DFT results

Formula  Symmetry  Functional  Result
CuMgSbSe3  P21/m  r²SCAN  mean net atomic charge of Cu from Bader analysis 0.32 e; mean net atomic charge of Mg from Bader analysis 1.66 e; mean net atomic charge of Sb from Bader analysis 1.01 e; mean net atomic charge of Se from Bader analysis -1.00 e
CsZn4(BO3)3  P2/c  r²SCAN  mean net atomic charge of Cs from Bader analysis 0.89 e; mean net atomic charge of Zn from Bader analysis 1.36 e; mean net atomic charge of B from Bader analysis 2.41 e; mean net atomic charge of O from Bader analysis -1.51 e
trigonal K₃ScOs₂O₉  P-3m1, trigonal  r²SCAN  mean net atomic charge of K from Bader analysis 0.84 e; mean net atomic charge of Sc from Bader analysis 2.10 e; mean net atomic charge of Os from Bader analysis 2.55 e; mean net atomic charge of O from Bader analysis -1.08 e
MoO(PO4)  P-1  r2SCAN+U  mean net atomic charge of Mo from Bader analysis 2.73 e; mean net atomic charge of P from Bader analysis 3.91 e; mean net atomic charge of O from Bader analysis -1.33 e